Calculated properties

We ran DD-r²SCAN on the F-H pair (F_O–H_i) in monoclinic zirconium oxide (minimum-energy configuration at every charge state) (remark: not checked against measurements) and found that its V_rel (q = 0) is 1.3 Å^3, its formation energy sensitivity to equibiaxial tensile strain in the (001) plane for the defect with charge 0, ∂E_form/∂ε is -40 meV/% and its ∂E_form/∂ε for [100] uniaxial loading with free lateral relaxation, tensile strain positive, charge 0 is -23 meV/%.
When P trapped at a vacancy of Al in IrAl (Pm-3m) (P next to 8 Ir and 6 Al) is calculated with DFT (r2SCAN) (remark: the real crystal is probably full of vacancies, unlike this ideal one; rough, from a coarse k-mesh), the V_rel is 1.7 Å^3.
When an Ir-on-Si substitution (IrSi) in 4H-carborundum (minimum-energy configuration at every charge state) is calculated with DD-r²SCAN (remark: not checked against measurements), the V_rel (q = 0) is 6.1 Å^3, the formation energy sensitivity to equibiaxial tensile strain in the (001) plane for the defect with charge 0, ∂E_form/∂ε is -104 meV/% and the ∂E_form/∂ε for [100] uniaxial loading with free lateral relaxation, tensile strain positive, charge 0 is -42 meV/%.
We ran DFT (r2SCAN) on substitutional Cl (Cl_Mo) in the off-centre configuration in AlMo3 (Pm-3n) and found that its point-defect relaxation volume from a 216-site supercell calculation is 3.5 Å^3, its d_min(defect–Al) is 2.46 Å, its distance of the Cl defect atom from the centre of its site is 0.73 Å and its Bader charge of the Cl defect atom is -1.00 e.
We ran DFT (r2SCAN) on the S interstitial (S_i) in cobalt disilicide (Fm-3m) and found that its point-defect relaxation volume from a 192-site supercell calculation is 14.5 Å^3, its d_min(defect–Si) is 2.09 Å and its Bader charge of the S defect atom is -1.27 e.
When the Ge-O pair (Ge_Ga–O_i) in monoclinic gallia (minimum-energy configuration at every charge state) is calculated with DFT (r2SCAN) (remark: the pair may not be bound; not checked against measurements), the relaxation volume in charge state +2 with the Fermi level at the valence band maximum is 8.5 Å^3 and the relaxation volume (charge state +2, electron reservoir at the CBM) is 22.9 Å^3.
When an As-on-O substitution (AsO) in α-quartz silicon dioxide (minimum-energy configuration at every charge state) is calculated with DD-r²SCAN (remark: not checked against measurements), the relaxation volume in charge state -1 with the Fermi level at the valence band maximum is 39.6 Å^3, the relaxation volume (charge state -1, electron reservoir at the CBM) is 18.9 Å^3, the dE_f/dε_∥ ((001) biaxial strain, tension positive, charge state -1, E_F = E_VBM) is -177 meV/%, the strain derivative of the defect formation energy for uniaxial stress along [100] (tensile strain positive), charge state -1, E_F at the VBM, minimum over defect orientations is -108 meV/% and the formation energy change per unit tensile strain under [100] uniaxial stress, highest value over orientations, q = -1, E_F at the valence band maximum is -56 meV/%.
When the Al-B pair (AlSi–BSi) in elemental silicon (minimum-energy configuration at every charge state) is calculated with DFT (r2SCAN) (remark: the pair may not be bound), the relaxation volume in charge state -2 with the Fermi level at the valence band maximum is -13.0 Å^3, the relaxation volume (charge state -2, electron reservoir at the CBM) is -7.3 Å^3, the dE_f/dε_∥ ((001) biaxial strain, tension positive, charge state -2, E_F = E_VBM) is 99 meV/%, the strain derivative of the defect formation energy for uniaxial stress along [110] (tensile strain positive), charge state -2, E_F at the VBM, minimum over defect orientations is 44 meV/% and the formation energy change per unit tensile strain under [110] uniaxial stress, highest value over orientations, q = -2, E_F at the valence band maximum is 49 meV/%.
We ran DD-r²SCAN on a B self-interstitial (B_i) in c-boron nitride (minimum-energy configuration at every charge state) (remark: not checked against measurements) and found that its relaxation volume in charge state +1 with the Fermi level at the valence band maximum is 11.0 Å^3, its relaxation volume (charge state +1, electron reservoir at the CBM) is 11.6 Å^3, its minimum dE_f/dε over defect orientations for biaxial tensile strain in the (001) plane, q = +1, E_F at the VBM is -568 meV/%, its (dE_f/dε_∥)_max over orientations, (001) biaxial strain, tension positive, q = +1, E_F = E_VBM is -193 meV/%, its strain derivative of the defect formation energy for uniaxial stress along [110] (tensile strain positive), charge state +1, E_F at the VBM, minimum over defect orientations is -287 meV/% and its formation energy change per unit tensile strain under [110] uniaxial stress, highest value over orientations, q = +1, E_F at the valence band maximum is -97 meV/%.
When the N-vacancy pair (NO–VMg) in magnesia (minimum-energy configuration at every charge state) is calculated with DFT (r2SCAN) (remark: not checked against measurements), the relaxation volume in charge state -1 with the Fermi level at the valence band maximum is 4.5 Å^3 and the relaxation volume (charge state -1, electron reservoir at the CBM) is -5.3 Å^3.
When a vanadium-on-Hf substitution in monoclinic hafnium dioxide (P21/c) (minimum-energy configuration at every charge state) is calculated with DFT (r2SCAN) (remark: not checked against measurements), the relaxation volume in charge state +1 with the Fermi level at the valence band maximum is -6.1 Å^3, the relaxation volume (charge state +1, electron reservoir at the CBM) is -5.3 Å^3, the dE_f/dε_∥ ((001) biaxial strain, tension positive, charge state +1, E_F = E_VBM) is 175 meV/% and the strain sensitivity of the charged-state formation energy at the VBM, q = +1, uniaxial tensile stress along [100], signed per unit tensile strain is 79 meV/%.
We ran hybrid DFT (HSE06) on a Bi-on-In substitution (BiIn) in bixbyite indium sesquioxide (minimum-energy configuration at every charge state) (remark: not checked against measurements) and found that its relaxation volume in charge state +2 with the Fermi level at the valence band maximum is 4.2 Å^3, its relaxation volume (charge state +2, electron reservoir at the CBM) is 16.1 Å^3, its dE_f/dε_∥ ((001) biaxial strain, tension positive, charge state +2, E_F = E_VBM) is -46 meV/%, its strain derivative of the defect formation energy for uniaxial stress along [110] (tensile strain positive), charge state +2, E_F at the VBM, minimum over defect orientations is -32 meV/% and its formation energy change per unit tensile strain under [110] uniaxial stress, highest value over orientations, q = +2, E_F at the valence band maximum is 1 meV/%.
When the Cu interstitial (Cu_i) in C-type scandium(III) oxide (in the lowest-lying minimum on its diffusion path) is calculated with DFT (PBEsol) (remark: a rival form or path lies close; not checked against measurements), the relaxation volume in charge state +1 with the Fermi level at the valence band maximum is 7.4 Å^3 and the relaxation volume (charge state +1, electron reservoir at the CBM) is 8.4 Å^3.
When an As-on-O substitution (AsO) in corundum (aluminium oxide) (minimum-energy configuration at every charge state) is calculated with hybrid DFT (HSE06) (remark: not checked against measurements), the V_rel (q = 0) is 19.6 Å^3.
When substitutional Ru (RuCu) in copper is calculated with DFT (r2SCAN) (remark: the same calculation in PBEsol missed its lab check), the V_rel is 3.1 Å^3, the dE_f/dε for biaxial strain in the (111) plane, tension positive is -40 meV/% and the strain coefficient of the formation energy for uniaxial stress along [100], tension positive is -5 meV/%.
When a Ni-vacancy complex (NiMo–VMo) in molybdenum (in the lowest-lying minimum on its diffusion path) is calculated with DFT (PBEsol) (remark: this method missed its lab check), the V_rel is -10.0 Å^3.